{"formula": "AuTi4Si4", "sg": "C2/m, monoclinic", "xc": "r²SCAN", "imaginary part of the dielectric constant due to interband transitions at 0.5 eV": 48, "imaginary part of the dielectric constant due to interband transitions at 0.75 eV": 47, "imaginary part of the dielectric constant due to interband transitions at 1 eV": 39, "imaginary part of the dielectric constant due to interband transitions at 1.25 eV": 30, "imaginary part of the dielectric constant due to interband transitions at 1.5 eV": 24, "imaginary part of the dielectric constant due to interband transitions at 2 eV": 20}
{"formula": "InIBr4", "sg": "C2/c, monoclinic", "xc": "r2SCAN+rVV10", "average electron effective mass [m_0]": 2.40}
{"formula": "Hf2ON2", "sg": "C2/m", "xc": "r²SCAN", "V/N [A^3/atom]": 12}
{"formula": "chromic anhydride", "sg": "Amm2, orthorhombic", "xc": "r2SCAN+rVV10", "Cr–O nearest-neighbor distance [Å]": 1.57}